DFT results

When Mo2RhNi (space group I4/mmm) is calculated with PET-OMat-S (machine-learned potential), the lowest optical phonon at the zone centre (negative if imaginary) is 152.4 cm⁻¹.